Simulation summary

Co on the Ni site at the coincidence interface between NiAl(110) and O-terminated α-quartz SiO2(0001) (one impurity atom per 1.74 nm², near-coincidence match of 15:8 surface cells, in-plane rotation 30°, misfit accommodated by straining SiO2 2.9% and 0.8%) was studied in RPBE (remark: not checked against measurements; an idealized interface, with no sites tried inside the SiO2; the partner has distorted), where its segregation energy from a substitutional site in bulk NiAl (negative if bound) (most stable site) equals 0.12 eV. cobalt substituting for aluminum at the Σ7 (321)[-111] symmetric tilt grain boundary in CsCl-type NiAl (one impurity atom per 0.92 nm²) was studied in r2SCAN (remark: not checked against measurements), where its segregation energy from a substitutional site in bulk NiAl (negative if bound) (most stable site) equals -0.29 eV.